First-principles data

As2CdFr2Zn (P-6m2), 1 + 1 superlattice
functional: vdW-DF-cx
elastic constant C44: 12.51 GPa
Poisson's ratio (Hill average): 0.259
longitudinal speed of sound in a polycrystal: 2.833 km/s
transverse speed of sound in a polycrystal: 1.616 km/s
elastic Debye temperature: 166.1 K

Fe4TaZn (F-43m)
functional: DFT-LDA
elastic constant C44: 113.1 GPa
largest spin moment on one atom: 1.333 μB
magnetocrystalline anisotropy (positive for an easy axis): 0.000 meV/atom
magnetocrystalline anisotropy per volume (positive for an easy axis): 0.000 MJ/m³
orbital moment of the most magnetic element: 0.051 μB
Poisson's ratio (Hill average): 0.308

AlBa2GaH2Sn2 (P3m1), 1 + 1 superlattice
functional: PET-MAD-S 1.6 (machine-learned potential)
elastic constant C44: 32.76 GPa
Poisson's ratio (Hill average): 0.212
longitudinal speed of sound in a polycrystal: 3.961 km/s
transverse speed of sound in a polycrystal: 2.393 km/s
elastic Debye temperature: 272.2 K

CuRh4 (I4/mmm)
functional: MACE-MPA-0 (machine-learned potential)
elastic constant C44: 139.7 GPa
highest zone-centre vibration of the computed cell: 215.0 cm⁻¹
Poisson's ratio (Hill average): 0.297
longitudinal speed of sound in a polycrystal: 5.592 km/s
transverse speed of sound in a polycrystal: 3.004 km/s
elastic Debye temperature: 417.0 K

Cs6Se5Te (P31m)
functional: PET-OMat-S+D3(BJ) (machine-learned potential)
elastic constant C44: 6.83 GPa
highest zone-centre vibration of the computed cell: 252.8 cm⁻¹
Poisson's ratio (Hill average): 0.313
longitudinal speed of sound in a polycrystal: 2.256 km/s
transverse speed of sound in a polycrystal: 1.176 km/s
elastic Debye temperature: 110.0 K

Ir2In3 (P-3m1)
functional: PET-OMAD-S (machine-learned potential)
elastic constant C44: 46.67 GPa
Poisson's ratio (Hill average): 0.337
longitudinal speed of sound in a polycrystal: 4.078 km/s
transverse speed of sound in a polycrystal: 2.022 km/s
elastic Debye temperature: 252.3 K

GeSeSnTe (R3m)
functional: MACE-MPA-0 (machine-learned potential)
elastic constant C44: 15.94 GPa
Poisson's ratio (Hill average): 0.294
longitudinal speed of sound in a polycrystal: 2.838 km/s
transverse speed of sound in a polycrystal: 1.534 km/s
elastic Debye temperature: 166.6 K

CuHgMn2Zn6Zr2 (R3m), 1 + 1 superlattice
functional: SevenNet-l3i5 (machine-learned potential)
elastic constant C44: 33.71 GPa
Poisson's ratio (Hill average): 0.325
longitudinal speed of sound in a polycrystal: 4.151 km/s
transverse speed of sound in a polycrystal: 2.114 km/s
elastic Debye temperature: 278.4 K

YAgTe2 (P-3m1)
functional: DFT (PBEsol)
elastic constant C44: 23.20 GPa
highest zone-centre vibration of the computed cell: 178.3 cm⁻¹
Poisson's ratio (Hill average): 0.326
longitudinal speed of sound in a polycrystal: 3.584 km/s
transverse speed of sound in a polycrystal: 1.821 km/s
elastic Debye temperature: 201.8 K

As2Au3CsKRb (R-3m), 2 + 2 superlattice
functional: PET-OMAD-S+D3(BJ) (machine-learned potential)
elastic constant C44: 11.45 GPa
Poisson's ratio (Hill average): 0.321
longitudinal speed of sound in a polycrystal: 2.492 km/s
transverse speed of sound in a polycrystal: 1.278 km/s
elastic Debye temperature: 143.0 K

MoCo3Pt4 (I4/mmm)
functional: PET-OMat-S (machine-learned potential)
elastic constant C44: 123.6 GPa
highest zone-centre vibration of the computed cell: 245.0 cm⁻¹
Poisson's ratio (Hill average): 0.268
longitudinal speed of sound in a polycrystal: 4.538 km/s
transverse speed of sound in a polycrystal: 2.553 km/s
elastic Debye temperature: 352.0 K

AsBiCs3K2Rb (P3m1), 1 + 1 superlattice
functional: PET-OMAD-S (machine-learned potential)
elastic constant C44: 5.55 GPa
highest zone-centre vibration of the computed cell: 126.6 cm⁻¹
Poisson's ratio (Hill average): 0.263
longitudinal speed of sound in a polycrystal: 2.203 km/s
transverse speed of sound in a polycrystal: 1.249 km/s
elastic Debye temperature: 115.5 K

Co3Mo2Nb (P-6m2)
functional: MACE-MPA-0 (machine-learned potential)
elastic constant C44: 28.25 GPa
highest zone-centre vibration of the computed cell: 233.2 cm⁻¹
Poisson's ratio (Hill average): 0.412
longitudinal speed of sound in a polycrystal: 5.271 km/s
transverse speed of sound in a polycrystal: 2.043 km/s
elastic Debye temperature: 288.9 K

Hf2IrNi2Sc2Zn (R-3m), 2 + 2 superlattice
functional: MACE-MPA-0 (machine-learned potential)
elastic constant C44: 37.64 GPa
highest zone-centre vibration of the computed cell: 214.3 cm⁻¹
Poisson's ratio (Hill average): 0.336
longitudinal speed of sound in a polycrystal: 4.261 km/s
transverse speed of sound in a polycrystal: 2.116 km/s
elastic Debye temperature: 274.3 K

AlCa4Zn2 (R-3m)
functional: PET-OMat-S (machine-learned potential)
elastic constant C44: 15.79 GPa
Poisson's ratio (Hill average): 0.272
longitudinal speed of sound in a polycrystal: 4.040 km/s
transverse speed of sound in a polycrystal: 2.260 km/s
elastic Debye temperature: 245.2 K

AuSbSn4 (R-3m)
functional: PET-OMat-S (machine-learned potential)
elastic constant C44: 2.90 GPa
highest zone-centre vibration of the computed cell: 122.2 cm⁻¹
Poisson's ratio (Hill average): 0.457
longitudinal speed of sound in a polycrystal: 2.473 km/s
transverse speed of sound in a polycrystal: 0.696 km/s
elastic Debye temperature: 76.95 K

ordered LuSb0.5As0.5 (R-3m)
functional: PET-MAD-S 1.6 (machine-learned potential)
elastic constant C44: 67.15 GPa
highest zone-centre vibration of the computed cell: 175.7 cm⁻¹
Poisson's ratio (Hill average): 0.208
longitudinal speed of sound in a polycrystal: 4.015 km/s
transverse speed of sound in a polycrystal: 2.439 km/s
elastic Debye temperature: 274.6 K

NbFeNi2 (P4/mmm)
functional: PET-OMat-S (machine-learned potential)
elastic constant C44: 127.7 GPa
highest zone-centre vibration of the computed cell: 252.7 cm⁻¹
Poisson's ratio (Hill average): 0.256
longitudinal speed of sound in a polycrystal: 5.748 km/s
transverse speed of sound in a polycrystal: 3.292 km/s
elastic Debye temperature: 470.6 K

anatase O2Ti (I41/amd)
functional: DFT (PBEsol)
elastic constant C44: 46.07 GPa
Poisson's ratio (Hill average): 0.363
longitudinal speed of sound in a polycrystal: 8.280 km/s
transverse speed of sound in a polycrystal: 3.842 km/s
elastic Debye temperature: 573.3 K
experimental value: O2Ti (P42/mnm): Poisson's ratio = 0.28 (296 K, purity 99.6%, sample density 4.01 g/cm3); O2Ti (phase not stated): Debye temperature = 760 K (limit as T approaches 0 K); O2Ti (rutile, P42/mnm): longitudinal speed of sound = 9.262 km/s (single crystal, 298 K, Hill average from single-crystal constants, ultrasonic pulse), transverse speed of sound = 5.04 km/s

GaInTaZr (P4mm)
functional: PET-OMAD-S (machine-learned potential)
elastic constant C44: 90.43 GPa
highest zone-centre vibration of the computed cell: 233.2 cm⁻¹
Poisson's ratio (Hill average): 0.368
longitudinal speed of sound in a polycrystal: 4.115 km/s
transverse speed of sound in a polycrystal: 1.882 km/s
elastic Debye temperature: 239.0 K

CdSiTi2 (R-3m)
functional: PET-OMAD-S (machine-learned potential)
elastic constant C44: 58.85 GPa
highest zone-centre vibration of the computed cell: 432.6 cm⁻¹
Poisson's ratio (Hill average): 0.389
longitudinal speed of sound in a polycrystal: 4.427 km/s
transverse speed of sound in a polycrystal: 1.890 km/s
elastic Debye temperature: 242.5 K

AlAsCsH (P3m1)
functional: PET-MAD-S 1.6 (machine-learned potential)
elastic constant C44: 23.54 GPa
highest zone-centre vibration of the computed cell: 1702 cm⁻¹
Poisson's ratio (Hill average): 0.241
longitudinal speed of sound in a polycrystal: 4.060 km/s
transverse speed of sound in a polycrystal: 2.372 km/s
elastic Debye temperature: 269.3 K

Hf4RuW (P4/mmm)
functional: MACE-MPA-0 (machine-learned potential)
elastic constant C44: 37.67 GPa
highest zone-centre vibration of the computed cell: 132.5 cm⁻¹
Poisson's ratio (Hill average): 0.361
longitudinal speed of sound in a polycrystal: 3.672 km/s
transverse speed of sound in a polycrystal: 1.712 km/s
elastic Debye temperature: 213.8 K

Nb2Fe (I4/mmm)
functional: DFT (PBEsol)
elastic constant C44: 53.32 GPa
highest zone-centre vibration of the computed cell: 242.4 cm⁻¹
Poisson's ratio (Hill average): 0.402
longitudinal speed of sound in a polycrystal: 5.391 km/s
transverse speed of sound in a polycrystal: 2.187 km/s
elastic Debye temperature: 297.3 K